Relaxed structures from a DFT study of the reaction Al(CH3)2Cl* → Al(CH3)Cl* + CH3* on Al-terminated RuAl(100) precovered with 2.5 Me-amd per nm²

They can include metastable forms and reference structures, such as a clean host or a free molecule. Learned potentials proposed many of the starting structures, and made any amorphous part.

A slab (Al72C16H36N8Ru54), relaxed in rev-vdW-DF2 with the first 72 atoms held:
186
Lattice="12.6974 0 0 0 12.6974 0 0 0 27.5" pbc="T T F"
Al 0 0 6
Al 4.233 0 6
Al 8.465 0 6
Al 2.116 2.116 6
Al 6.349 2.116 6
Al 10.581 2.116 6
Al 0 4.233 6
Al 4.233 4.233 6
Al 8.465 4.233 6
Al 2.116 6.349 6
Al 6.349 6.349 6
Al 10.581 6.349 6
Al 0 8.465 6
Al 4.233 8.465 6
Al 8.465 8.465 6
Al 2.116 10.581 6
Al 6.349 10.581 6
Al 10.581 10.581 6
Ru 2.116 0 7.496
Ru 6.349 0 7.496
Ru 10.581 0 7.496
Ru 0 2.116 7.496
Ru 4.233 2.116 7.496
Ru 8.465 2.116 7.496
Ru 2.116 4.233 7.496
Ru 6.349 4.233 7.496
Ru 10.581 4.233 7.496
Ru 0 6.349 7.496
Ru 4.233 6.349 7.496
Ru 8.465 6.349 7.496
Ru 2.116 8.465 7.496
Ru 6.349 8.465 7.496
Ru 10.581 8.465 7.496
Ru 0 10.581 7.496
Ru 4.233 10.581 7.496
Ru 8.465 10.581 7.496
Al 0 0 8.993
Al 4.233 0 8.993
Al 8.465 0 8.993
Al 2.116 2.116 8.993
Al 6.349 2.116 8.993
Al 10.581 2.116 8.993
Al 0 4.233 8.993
Al 4.233 4.233 8.993
Al 8.465 4.233 8.993
Al 2.116 6.349 8.993
Al 6.349 6.349 8.993
Al 10.581 6.349 8.993
Al 0 8.465 8.993
Al 4.233 8.465 8.993
Al 8.465 8.465 8.993
Al 2.116 10.581 8.993
Al 6.349 10.581 8.993
Al 10.581 10.581 8.993
Ru 2.116 0 10.489
Ru 6.349 0 10.489
Ru 10.581 0 10.489
Ru 0 2.116 10.489
Ru 4.233 2.116 10.489
Ru 8.465 2.116 10.489
Ru 2.116 4.233 10.489
Ru 6.349 4.233 10.489
Ru 10.581 4.233 10.489
Ru 0 6.349 10.489
Ru 4.233 6.349 10.489
Ru 8.465 6.349 10.489
Ru 2.116 8.465 10.489
Ru 6.349 8.465 10.489
Ru 10.581 8.465 10.489
Ru 0 10.581 10.489
Ru 4.233 10.581 10.489
Ru 8.465 10.581 10.489
Al 2.108 10.586 11.948
Al 8.471 12.693 11.947
Al 4.224 0.008 11.955
Al 2.114 2.123 11.957
Al 6.351 2.12 11.952
Al 10.591 2.135 11.972
Al 0.009 4.214 11.988
Al 4.224 4.227 11.968
Al 8.472 4.241 11.956
Al 2.109 6.342 11.955
Al 6.358 6.354 11.97
Al 10.57 6.369 11.989
Al 12.688 8.448 11.973
Al 4.231 8.461 11.952
Al 8.468 8.456 11.958
Al 6.355 10.572 11.955
Al 10.587 10.6 11.976
Al 12.692 12.678 11.975
Ru 6.345 0 13.514
Ru 10.602 0.034 13.533
Ru 4.243 2.139 13.538
Ru 8.5 2.116 13.499
Ru 12.675 2.082 13.527
Ru 6.338 4.255 13.505
Ru 10.601 4.269 13.534
Ru 4.242 6.325 13.504
Ru 12.675 6.315 13.533
Ru 6.34 8.44 13.54
Ru 2.083 8.467 13.5
Ru 10.605 8.501 13.531
Ru 4.233 10.581 13.515
Ru 8.492 10.583 13.514
Ru 12.675 10.55 13.539
Ru 2.087 12.696 13.517
Ru 2.122 4.232 13.552
Ru 8.458 6.349 13.561
Al 8.481 0.002 14.725
Al 2.096 2.117 14.727
Al 6.385 2.138 14.734
Al 8.464 4.222 14.731
Al 2.116 6.357 14.727
Al 4.2 8.441 14.732
Al 8.489 8.467 14.729
Al 2.096 10.583 14.733
Al 6.367 10.568 14.748
Al 4.211 0.012 14.751
Al 10.613 2.178 14.94
Al 12.68 4.172 14.937
Al 4.269 4.257 14.947
Al 10.599 6.411 14.947
Al 12.671 8.405 14.94
Al 10.609 10.644 14.947
Al 12.665 12.642 14.947
Al 6.31 6.319 14.953
N 10.695 2.465 16.898
N 12.55 3.9 16.896
N 4.601 4.335 16.899
N 5.928 6.272 16.905
N 10.71 6.719 16.909
N 12.595 8.117 16.894
N 10.692 10.952 16.902
N 12.566 12.364 16.907
H 9.146 1.071 17.046
H 3.951 2.353 16.98
H 1.749 4.763 17.028
H 1.808 8.949 16.991
H 8.781 10.123 16.999
H 1.426 1.049 17.061
H 9.047 5.459 17.059
H 7.043 8.033 17.061
C 11.591 3.225 17.547
C 5.209 5.34 17.55
C 11.628 7.457 17.552
C 11.652 11.626 17.555
C 0.892 0.335 17.706
C 9.667 1.796 17.69
C 4.205 3.162 17.683
C 0.887 4.565 17.685
C 9.679 6.074 17.718
C 6.359 7.434 17.68
C 0.987 8.696 17.678
C 9.6 10.379 17.689
H 5.513 8.097 17.945
H 8.896 2.497 18.066
H 0.553 5.537 18.089
H 1.652 12.329 18.099
H 9.01 6.804 18.206
H 9.888 9.454 18.22
H 0.697 9.624 18.202
H 5.028 2.791 18.319
H 3.323 3.335 18.322
H 1.398 7.989 18.421
H 9.187 11.092 18.424
H 10.076 1.237 18.547
H 1.249 3.943 18.521
H 10.097 5.419 18.498
H 0.475 0.905 18.551
H 6.886 7.162 18.609
C 11.515 3.312 19.061
C 5.069 5.45 19.054
C 11.571 7.542 19.067
C 11.712 11.558 19.071
H 4.735 6.461 19.328
H 10.475 3.295 19.407
H 11.983 4.226 19.44
H 10.535 7.577 19.424
H 12.091 8.428 19.443
H 0.054 11.489 19.419
H 12.029 2.458 19.535
H 4.346 4.736 19.456
H 12.039 6.66 19.537
H 11.164 10.696 19.463
H 11.282 12.463 19.531
H 6.034 5.283 19.561
